Computed values

Co2Ge3Mn3 (P6_3/mcm) | GGA-PBEsol | average volume per atom: 12.4 Å³/atom
La4PtS2Se (P2/m) | DFT-LDA | electronic DOS in a window of about ±0.4 eV centered on the Fermi energy: 0.683 states/eV per atom
Fe2Co3Ni4 (C2/m) | HISS | total magnetic moment per atom: 1.63 μB per atom
Al2Cs2P2S(110) surface (C2/m), 11.2 Å film | HSE06 hybrid DFT | electron affinity (EA): 0.91 eV
BiCaIO2(100) surface (I4mm), 6.0 Å film | DFT-LDA | surface energy per unit area: 0.98 J/m2
Sr3MnN3 (Cmcm), Pt substituting for Mn, 1 in 4 | GGA-PBEsol | substitutional energy: 1.71 eV
ordered Ba2.5Ca0.5Mg2 (P4/mmm), Ag-for-Mg substitution (site 2 of 2), 1 in 16 | PET-MAD-S 1.6 (machine-learned potential) | substitutional energy: -0.23 eV
B2Ba2N6PbSr3 (I4mm) | PET-MAD-S 1.6 (machine-learned potential) | formation energy per atom: -0.91 eV/atom
O9Pb3Sn2Ti (P3m1), Bi-for-Pb substitution (site 3 of 3), 1 in 6 | GGA-PBEsol | theoretical widest DOS gap near the Fermi level E_F: 2.315 eV | theoretical occupied-unoccupied gap: 0.000 eV
Al5GaP6 (P-4m2), neutral missing P atom (site 2 of 3), 48-atom cell | DD-r2SCANH (remark: doubtful) | theoretical widest DOS gap near the Fermi level E_F: 1.199 eV | net spin magnetic moment per cell: 1 Bohr magnetons
D019 Fe3Sn (P63/mmc), Mg substituting for Sn, 1 in 6 | r2SCAN meta-GGA | electronic DOS in a window of about ±0.4 eV centered on the Fermi energy: 0.519 states/eV per atom | spin polarization near the Fermi level: -31.78 % | maximum local spin moment: 2.790 Bohr magnetons
N7Nb4Ta3 (P3m1), Bi-for-Ta substitution (site 3 of 3), 16.7% Bi | GGA-PBEsol (remark: doubtful) | net spin magnetic moment per cell: 0.149 Bohr magnetons | maximum local spin moment: 0.024 Bohr magnetons